First-principles data

At the r²SCAN+rVV10 level, Cs2PaI5Cl (space group I4mm) shows a d_NN(Pa–Cl) of 2.60 angstrom, a d_NN(Pa–I) of 3.01 angstrom and a d_NN(Cs–I) of 4.10 angstrom.
According to r2SCAN, SrPd₃Si₂ (space group Imma, orthorhombic) has a d_NN(Pd–Si) of 2.46 angstrom and a d_NN(Sr–Pd) of 3.18 angstrom.
At the r²SCAN+rVV10 level, TbHoCl₃ (space group C2/m, monoclinic) shows a d_NN(Tb–Cl) of 2.70 angstrom and a d_NN(Ho–Cl) of 2.72 angstrom.
According to r2SCAN, Li₂ScIrO₆ (space group P2₁/c, monoclinic) has a d_NN(Ir–O) of 1.88 angstrom, a d_NN(Li–O) of 1.98 angstrom and a d_NN(Sc–O) of 2.07 angstrom.
At the r2SCAN level, CaAg₂Al₃ (space group P6/mmm, hexagonal) shows a d_NN(Ag–Al) of 2.71 angstrom and a d_NN(Ca–Ag) of 3.18 angstrom.
At the r²SCAN+rVV10 level, ordered PuBr₀.₅Cl₂.₅ (space group Pm, monoclinic) shows a d_NN(Pu–Cl) of 2.86 angstrom and a d_NN(Pu–Br) of 3.02 angstrom.
At the r2SCAN level, Li₂Ca (space group Fd3̄m, cubic) shows a Li–Li nearest-neighbor distance of 3.11 angstrom and a d_NN(Li–Ca) of 3.65 angstrom.
At the r2SCAN level, Cu2ZnGa (space group Fm-3m) shows a d_NN(Cu–Ga) of 2.55 angstrom and a d_NN(Cu–Zn) of 2.55 angstrom.
At the r²SCAN+rVV10 level, C₁₁H₉ClN₂O₄ (space group P1̄, triclinic) shows a d_NN(C–H) of 1.08 angstrom, a d_NN(O–N) of 1.22 angstrom, a d_NN(C–N) of 1.32 angstrom, a C–C nearest-neighbor distance of 1.36 angstrom and a d_NN(C–Cl) of 1.73 angstrom.
At the r²SCAN+U level, KFe₃F₉ (space group Amm2, orthorhombic) shows a d_NN(Fe–F) of 1.88 angstrom and a d_NN(K–F) of 2.72 angstrom.
At the r2SCAN level, Ti₂VRh (space group P4/mmm, tetragonal) shows a d_NN(Ti–Rh) of 2.68 angstrom and a d_NN(Ti–V) of 2.70 angstrom.
At the r2SCAN level, Rb2Hf(PO4)2 (space group P-3) shows a d_NN(P–O) of 1.51 angstrom, a d_NN(Hf–O) of 2.06 angstrom and a d_NN(Rb–O) of 2.80 angstrom.
According to r2SCAN, LiEu₂RhN₂ (space group Pmmm, orthorhombic) has a d_NN(Rh–N) of 1.87 angstrom, a d_NN(Li–N) of 1.98 angstrom and a d_NN(Eu–N) of 2.54 angstrom.
At the r2SCAN level, Zn5GaAl2 (space group Pbam) shows a Zn–Zn nearest-neighbor distance of 2.73 angstrom, a d_NN(Zn–Al) of 2.74 angstrom and a d_NN(Ga–Al) of 2.78 angstrom.
At the r²SCAN+rVV10 level, GaNb₄Te₈ (space group R3m, rhombohedral) shows a d_NN(Ga–Te) of 2.63 angstrom and a d_NN(Nb–Te) of 2.71 angstrom.
According to r2SCAN, Na3CeSc2S6 (space group C2/m) has a d_NN(Sc–S) of 2.62 angstrom, a d_NN(Na–S) of 2.79 angstrom and a d_NN(Ce–S) of 2.81 angstrom.
At the r2SCAN level, CaYAg₂ (space group P4/mmm, tetragonal) shows a d_NN(Y–Ag) of 3.08 angstrom and a d_NN(Ca–Ag) of 3.26 angstrom.
At the r2SCAN level, TaAgAu₄ (space group P4/mmm, tetragonal) shows a d_NN(Ta–Au) of 2.85 angstrom and a d_NN(Ag–Au) of 2.90 angstrom.
According to r²SCAN+rVV10, BaPdPtSb₂ (space group I4/mmm, tetragonal) has a d_NN(Pt–Sb) of 2.68 angstrom, a d_NN(Pd–Sb) of 2.79 angstrom and a d_NN(Ba–Sb) of 3.53 angstrom.
According to r2SCAN, Ca3Ir2Si3 (space group Pnma) has a d_NN(Ir–Si) of 2.33 angstrom and a d_NN(Ca–Si) of 2.92 angstrom.
According to r²SCAN+rVV10, Sn₃Bi₂Sb₆ (space group R3̄m, rhombohedral) has a Sb–Sb nearest-neighbor distance of 2.95 angstrom, a d_NN(Sn–Sb) of 2.97 angstrom and a Bi–Bi nearest-neighbor distance of 3.05 angstrom.
According to r²SCAN+rVV10, C3H8ClNO2 (space group P21/c) has a d_NN(H–N) of 1.03 angstrom, a d_NN(C–H) of 1.09 angstrom, a d_NN(C–O) of 1.21 angstrom and a d_NN(H–Cl) of 2.08 angstrom.
According to r²SCAN+U, Rb₂MgNiF₆ (space group P4/mmm, tetragonal) has a d_NN(Mg–F) of 2.02 angstrom, a d_NN(Ni–F) of 2.04 angstrom and a d_NN(Rb–F) of 2.87 angstrom.
At the r2SCAN level, Ir₂CrGa (space group I4/mmm, tetragonal) shows a d_NN(Ir–Cr) of 2.63 angstrom and a d_NN(Ir–Ga) of 2.63 angstrom.